Formula	Space group	System	Functional	Remark	Result
SnSi4Ge5	Cm	-	PET-OMAD-S (machine-learned potential)	-	GH 38.27 GPa; aggregate Young's modulus Y (VRH) 97.11 GPa; Hill-averaged Poisson ratio 0.269; hardness (Vickers, empirical estimate) 5.780 GPa; polycrystalline longitudinal sound velocity 5.248 km/s; polycrystalline shear wave velocity 2.952 km/s
orthorhombic Zr3HfO8	Amm2, No. 38	under biaxial strain of +3% in the (001) plane, other dimensions fixed	DFT-PBEsol	-	E_strain 34.14 meV per atom; ⟨σ∥⟩ (tension positive) 16.02 GPa
orthorhombic TiGe3O8	Immm, No. 71	cell parameters taken from TiSi3O8	DFT-PBE	-	directionally averaged hole effective mass (harmonic mean) 1.394 mₑ
orthorhombic Ag2LiNa2F5	Imm2, No. 44	under 12 GPa	DFT-PBEsol	-	average volume per atom 11.0 Å^3/atom
orthorhombic GeSiO4	Cmmm, No. 65	[100] axis strained uniaxially by +2%	DFT-PBEsol	-	average volume per atom 8.8 Å^3/atom
monoclinic HfCl4 (hafnium(IV) chloride)	P2/c, No. 13	-	rev-vdW-DF2	without LO-TO splitting	top zone-centre optical mode 385 1/cm
FeAg3	Pm-3m	-	EAM (force field)	not the ground state	bulk modulus 132 GPa
hexagonal AlB5N6	P-6m2, No. 187	under 2 GPa	PBE+D3(BJ)	-	average volume per atom 9.3 Å^3/atom
monoclinic AlGaAsP	Pm, No. 6	[010] axis strained uniaxially by -3%	optB88-vdW	-	directionally averaged hole effective mass (harmonic mean) 0.226 mₑ
orthorhombic In2Cu3Ag	Amm2, No. 38	-1.2% equibiaxial strain in (001)	PW91	-	D(E) averaged from about 0.2 eV below to about 0.2 eV above EF 0.241 states/eV per atom
trigonal CoRu6Mo3	P3m1, No. 156	-0.75% equibiaxial strain in (0001)	DFT-PBEsol	-	average volume per atom 13.6 Å^3/atom
tetragonal Co2Fe2N	P4/mmm, No. 123	-1.6% equibiaxial strain in (001)	DFT-PBE	-	magnetic moment 1.57 μB/atom